Calculated properties

According to RPBE//rev-vdW-DF2, the dissociation step *CCHCH(C)O → *CCHCHO + *C on the (0001) facet of Ru has a forward barrier Ea,fwd, referenced to the adsorbed reactant of 0.65 eV.